a Si vacancy near the interface of SiO2 on the polar faces of 4H-SiC (model 4), 3.8 Å into the 4H-SiC from interface 2, the C face, (000-1), of 4H-SiC against SiO2, at a site bonded to 4 C by r2SCAN meta-GGA (remark: one site in one model; the defect moves or rebonds away from this site; the same calculation in HSE06 missed its lab check) -> thermodynamic transition level ε(+2/+1) relative to the 4H-SiC valence band maximum 0.86 eV, thermodynamic transition level ε(+1/0) relative to the 4H-SiC valence band maximum 1.65 eV, thermodynamic transition level ε(0/-1) relative to the 4H-SiC valence band maximum 1.19 eV